Simulation summary

Li2Sr3Ge3 (Cmcm), (1 3 1) surface plane | r2SCAN+rVV10 | work function 3.1 eV
KBiTiVO6 (Pma2) | DFT-r2SCAN | total magnetic moment per atom 0.0 μB/atom
NdNbO4 (C2/c), (010) surface | DFT-r2SCAN (remark: 4f levels left out) | ionization potential (IP) 7.3 eV
Li3Pt4Al (Im-3m), spin-orbit: if heavy | the Boltzmann equation for a metal (r2SCAN, scaled by Ziman's formula, with PBEsol's spin-orbit correction) | phonon-limited resistivity at 77 K from the Ziman formula (r2SCAN, including any spin-orbit correction) 0.98 μΩ·cm
orthorhombic Sr2Ge (Pnma) | strained cells' levels (r2SCAN, without spin-orbit coupling) | electron DP constant 2.4 eV
Ag3CuO6 (P1) | r2SCAN+U | average volume per atom 12 Å^3/atom
Li2Cu9NiGa4S16 (Pm) | DFT-r2SCAN (remark: the magnetic order is undecided) | total magnetic moment per atom 0.0 μB/atom
BaAgCuSiTe4 (I-4) | DFT-r2SCAN | incompressibility 38 GPa
Zr3GeN2 (P63/mmc) | DFT-r2SCAN | ρ 7.14 g/cm³ | energy above the convex hull of competing phases 102 meV/atom | energy of cohesion 6.58 eV/atom | DOS at EF 0.30 per eV per atom
ordered ZnTe0.5S0.5 (I-42d) | DFT-HSE06 | E_f -0.8 eV/atom
SrCdO2 (Pnma) | r2SCAN's bands fitted to HSE06's (with spin-orbit coupling) | band gap (+) or band overlap (−) of the band structure used, in HSE06 with SOC 2.01 eV
Pb6TiO8 (P21) | DFT-r2SCAN | total magnetic moment per atom 0.0 μB/atom